{"formula": "a-HfO2 surface covered with fluorine at 6.7 atoms/nm²", "case": "tetrakis(dimethylamido)hafnium adsorbed, A = 1.19 nm² per cell", "xc": "transition-state theory on rev-vdW-DF2//r2SCAN+rVV10", "remark": "not checked against measurements; one patch of a glass that a learned potential made; the slab has a lower form", "Arrhenius activation energy of molecular desorption (250 °C) [eV]": 2.12, "log10 of the rate constant of molecular desorption in s⁻¹ (150 °C)": -2.1, "log10 of the rate constant of molecular desorption in s⁻¹ (250 °C)": 2.8, "log10 of the rate constant of molecular desorption in s⁻¹ (350 °C)": 6.0, "log10 of the rate constant of molecular desorption in s⁻¹ (450 °C)": 8.4}